Formula, System, Method, Internuclear distance of the scissile Hf–O bond to the leaving group [Å], Imaginary-mode frequency νi (magnitude) [cm⁻¹]
TS2 for Hf–O cleavage in Hf(OH)3-OHf(OH)3 (HfO2 cluster model) by HF + H3O⁺ in water, "3 further explicit waters, etchant at 1 mol/L, its parts already together, a path on which the metal first binds the new group; at this point: Hf-O breaks", B3LYP-D4/C-PCM, 2.863, 78